Computed values

Q: What does HSE06 hybrid DFT give for the complex formed by a Si-on-Hf substitution and an Al-on-Hf substitution (Si<sub>Hf</sub>–Al<sub>Hf</sub>) in ordered Hf<sub>0.5</sub>Zr<sub>0.5</sub>O<sub>2</sub> (space group Pc, #7) (ordered alloy)?
A: The metastable transition level above valence band (-1/-2) is 5.40 eV and the metastable transition level below conduction band (-1/-2) is 0.18 eV.

Q: What does HSE06 hybrid DFT give for the complex formed by a Ta-on-Hf substitution and a N-on-O substitution (Ta<sub>Hf</sub>–N<sub>O</sub>) in monoclinic hafnium oxide (space group P2<sub>1</sub>/c, #14) (remark: the host may rearrange around N_O–Ta_Hf(+5))?
A: The metastable transition level above valence band (+5/+4) is 0.97 eV and the metastable transition level below conduction band (+5/+4) is 4.72 eV.